Simulation summary

## solid Si6Cl12 (SMILES Cl[Si]1(Cl)[Si](Cl)(Cl)[Si](Cl)(Cl)[Si](Cl)(Cl)[Si](Cl)(Cl)[Si]1(Cl)Cl), molecular solid crystallizing in C2/c, primitive cell containing 2 formula units
rev-vdW-DF2 results
remark: this method missed its lab check on differences between like compounds
ZPE correction to the sublimation energy: -2.2 kJ mol⁻¹

## gas-phase dissociative electron attachment e⁻ + SnCl3(OPh) → SnCl3⁻ + OPh
r²SCAN-D4//ωB97X-D3(BJ) results
remark: not checked against measurements
thermodynamic threshold (T = 0 K): -1.88 eV

## originally adsorbate-free amorphous InGaZnO4 following oxygen-to-chlorine exchange (3.4 O removed per nm², 2 Cl added per O removed), removal of one surface atom as ZnCl2(g), A = 1.16 nm² per surface cell
rev-vdW-DF2//r²SCAN+rVV10 results
remark: not checked against measurements; a rebuilt layer, which a real surface needn't reach; an upper bound; one patch of a glass that a learned potential made
minimum removal energy over the sites sampled, any ligands coming from the surface: 2.16 eV

## gas-phase reaction NiCl2(NCMe) → NiCl2 + MeCN, NCMe: acetonitrile
a collision-limit estimate on PBE0-D3(BJ) results
remark: not checked against measurements
upper-bound log10 k(p→∞) at 200 °C, with k in s⁻¹: 5.4
upper-bound log10 k(p→∞) at 300 °C, with k in s⁻¹: 7.1
upper-bound log10 k(p→∞) at 400 °C, with k in s⁻¹: 8.3

## freestanding (111)-oriented monoclinic HfO2 (P21/c) thin film with a thickness of 5 cation layers, H2O adsorbed on both faces, 3 per 49 Å² on each
r²SCAN+rVV10 results
remark: not checked against measurements; sensitive to the arrangement of H; the k-mesh can miss a band edge
ionisation energy I (mean of top and bottom faces): 6.70 eV
Eea averaged over the two sides: 1.97 eV
calculated VBM–CBM gap (counting any surface states): 4.7 eV

## bare TiN(100) surface, bis(tert-butylimido)bis(dimethylamido)molybdenum adsorbed on a full inhibitor layer of butylphosphonic acid (bound by BuPO3H2 → PC4H10O3* + ½ H2; 5.6 per nm²), 1.78 nm² periodic slab, gas held at 10 Pa
transition-state theory on rev-vdW-DF2//r²SCAN+rVV10 results
remark: not checked against measurements; its electronic state is in doubt; with estimated vibrations
log₁₀ of the equilibrium fractional surface coverage of the undissociated molecule at 250 °C, reactions excluded: -11.7

## OH-terminated amorphous SiO2 (4.1 OH nm⁻²), etch step (*O)2SiF2 + CH2F2(g) → (*O)SiF3 + *OCH2F (CH2F2 breaking the Si-O back bond; once the site has reacted with 1 HF), Si site with initial bond lengths Si-F 1.57, 1.58 Å and Si-O 1.60, 1.61 Å, breaking the 1.61 Å bond, 1.45 nm² cell
r²SCAN+rVV10 results
remark: this method missed its lab check on barriers; one patch of a glass that a learned potential made; one site of one small amorphous model; the surface is metastable, as it has a lower form
intrinsic activation barrier (referenced to the adsorbed reactants): 2.30 eV
ΔETS vs. isolated reactants: 1.82 eV
reverse barrier: 2.28 eV

## *CH3CHOH → *CH2CHOH + *H over Ir(111)
rev-vdW-DF2 results
remark: this method missed its lab check
intrinsic activation energy of the surface step, from the adsorbed reactant: 0.57 eV

## chd adsorbed on Si-terminated C49-TiSi2(021) (axes a < c < b), chd: 1,3-cyclohexadiene
rev-vdW-DF2 results
minimum adsorbate–surface C–Si distance: 1.97 angstrom
maximum C–C bond distance in the adsorbate: 1.55 angstrom

## diamond cubic silicon (space group Fd-3m, cubic), defect pair of interstitial N and Ge at a substitutional site (N(i)–Ge(Si)), charge state -1
r²SCAN results
remark: such values missed their lab check; one k-point can split like atoms by about 0.3 eV; the frozen core may make Si's shifts 10 to 20% too large
Si 2p binding energy shift relative to defect-free bulk in the initial-state approximation (single atom 3.6 Å from the defect centre): -0.56 eV
initial-state Si 2p core-level binding-energy shift relative to the perfect crystal (single atom 3.7 Å from the defect center, lower value of the 2 inequivalent sites at that distance): -0.49 eV
Si 2p BE(defective) − BE(pristine), initial state only, single atom, higher-valued of 2 kinds of site at 3.7 Å from the defect centre: -0.21 eV
Si 2p binding energy shift relative to defect-free bulk in the initial-state approximation (single atom 4.4 Å from the defect centre): -0.59 eV
Si 2p binding energy shift relative to defect-free bulk in the initial-state approximation (single atom 4.5 Å from the defect centre): -0.26 eV
Si 2p binding energy shift relative to defect-free bulk in the initial-state approximation (single atom 4.6 Å from the defect centre): -0.22 eV

## Rh (space group Fm-3m), interstitial F at the 1/2⟨110⟩ 60° dislocation, Burgers vector 1/2⟨110⟩, line along ⟨110⟩, glide plane (111), one defect per 8.0 Å of line
RPBE on PBEsol geometries results
remark: the same calculation in r2SCAN missed its lab check in other metals
defect–dislocation interaction energy, with attraction counted as positive: 2.12 eV

## an isolated pair of neutral Sc and Se atoms, lowest electronic state found, relative to the separate atoms
scalar-relativistic r²SCAN results
remark: not checked against measurements
interaction energy ΔE_int at 2 Å: -3.796 eV

## beta-Si3N4 (space group P63/m), Mg on Si's site, charge -2, no free-carrier scattering, 1e20 defects/cm³, averaged over directions
r²SCAN + T-matrix and Boltzmann transport results
remark: this method missed its lab check on dopants that give free carriers; the defect's scattering is probably a little low; this method makes the pure crystal's conductivity far too high
lattice thermal conductivity at 300 K with defect scattering from force-constant changes only: 104 W m⁻¹ K⁻¹

## amorphous Ga-Zn oxide (Ga:Zn = 1:1), Ga atom (with a share of the trapped electrons; neighbours O at 1.88, 1.90 and 1.94 Å; nearest metal Ga at 2.36 Å; 1.5 Å from the defect) at an O vacancy (charge 0; the missing O was bonded to 3 Ga; nearest metals Ga at 1.5 Å, Ga at 1.7 Å, Ga at 2.7 Å, Zn at 3.1 Å and Zn at 3.2 Å)
r²SCAN results
remark: not checked against measurements; a learned potential made the glass; with the core hole its sign may differ
initial-state chemical shift of the Ga 1s binding energy from its mean in the defect-free film: 0.09 eV
Ga 1s binding energy shift in the initial-state approximation, relative to the same atom without the defect: -0.02 eV

## polar orthorhombic (Pca21) Hf0.5Zr0.5O2 with Gd on 12.5% of the cation sites and Nb on 12.5% of the cation sites, stress-free, one quasi-random Hf12Zr12Gd4Nb4O64 cell, uniform polarization reversal with oxygen crossing the cation planes, through Pbcm
r²SCAN+rVV10 results
remark: not checked against measurements
switching barrier Eb: 119.0 meV per formula unit
energy of the polarization-reversed state with respect to the starting state, for a fixed dopant arrangement: 0.8 meV per formula unit
c-axis spontaneous polarization, half the polarization change on switching: 66.7 μC cm⁻²

## gas-phase dissociative electron attachment e⁻ + Me2C=CH2 → CH3CCH2⁻ + CH3, parent molecule: isobutene
CCSD(T)//ωB97X-D3(BJ) results
remark: not checked against measurements
thermodynamic threshold (T = 0 K): 3.54 eV